crystal, case, functional, remark, 0 K thermochemical threshold energy [eV]
gas-phase dissociative electron attachment e⁻ + AlMe2I → AlMe2 + I⁻, -, B2GP-PLYP-D3(BJ)//ωB97X-D3(BJ), not checked against measurements, 0.85
the gas-phase dissociative ionization e⁻ + HfCl4(NHMe2) → HfCl4⁺ + HNMe2 + 2 e⁻, -, B2GP-PLYP-D3(BJ)//ωB97X-D3(BJ), not checked against measurements, 12.63
H-atom loss on electron ionization of gaseous NH2OH (products: H2NO⁺ + H + 2 e⁻), parent molecule: hydroxylamine, CCSD(T)//ωB97X-D3(BJ), -, 12.30
gas-phase dissociative ionization e⁻ + Mg(iPr)Cl → Mg(iPr) + Cl⁺ + 2 e⁻, -, B2GP-PLYP-D3(BJ)//ωB97X-D3(BJ), not checked against measurements, 17.66
gas-phase ion-pair dissociation e⁻ + WOCl4(C2H4) → WCl4(C2H4)⁺ + O⁻ + e⁻, -, ωB97M-V//ωB97X-D3(BJ), not checked against measurements, 12.19
the gas-phase dissociative ionization e⁻ + SiI(NMe2) → SiI⁺ + NMe2 + 2 e⁻, -, r2SCAN-D4//ωB97X-D3(BJ), not checked against measurements, 11.01
the gas-phase dissociative ionization e⁻ + VBr → V⁺ + Br + 2 e⁻, -, ωB97M-V//ωB97X-D3(BJ), "not checked against measurements; includes a large, rough spin-orbit shift", 10.22
gas-phase dissociative electron attachment e⁻ + GeMe3(SiCl3) → GeMe2(SiCl3)⁻ + CH3, -, PBE0-D3(BJ)//ωB97X-D3(BJ), not checked against measurements, 0.96